Calculated properties

| Formula | Case | Theory | Remark | Molecular adsorption energy (negative if bound) [eV] |
|---|---|---|---|---|
| methylated amorphous SiO2 (a model of SiOCH), with 2.8 Si-CH3 and 1.4 OH per nm² | MoCl5 adsorbed on a full inhibitor layer of butylphosphonic acid (bound by BuPO3H2 + OH* → PC4H10O3* + H2O; 0.7 per nm²), 1.45 nm² cell | rev-vdW-DF2//r2SCAN+rVV10 | not checked against measurements; one patch of a glass that a learned potential made; the slab may have a lower form | -1.30 |